crystal, symmetry, method, remark, result
SrHPO3·H2O, "P2_1/c, #14", r2SCAN+rVV10 shifted to the HSE06 gap, -, refractive index at 589 nm (along b) 1.59; refractive index at 589 nm (at 11° from a) 1.61; refractive index at 589 nm (at 29° from c) 1.62
Y2Ir5P2, P4/mmm, r2SCAN, "metallic, and in good metals electrons carry most of the heat", bulk over shear modulus 1.70; longitudinal sound speed 5.12 km/s; transverse sound speed 2.94 km/s; mean sound speed 3.26 km/s; Debye temperature 385 K; minimum lattice thermal conductivity 0.96 W/(m K)
Pd5ZnSe, "P4/mmm, #123", r2SCAN, -, states at the Fermi level per eV per atom of its element (Pd 4d) 0.22; states at the Fermi level per eV per atom of its element (Zn 3d) 0.003; states at the Fermi level per eV per atom of its element (Se 4p) 0.38
YbCo6Ge6, "P6/mmm, #191", r2SCAN, -, nearest neighbours (Co–Ge) 2.44 Å; nearest neighbours (Ge–Ge) 2.44 Å; nearest neighbours (Yb–Ge) 2.70 Å